## monoclinic Y5SiS5 (C2/m, monoclinic)
r2SCAN meta-GGA results
imaginary part of the dielectric constant due to interband transitions at 3 eV: 3.4
imaginary part of the dielectric constant due to interband transitions at 5 eV: 5.6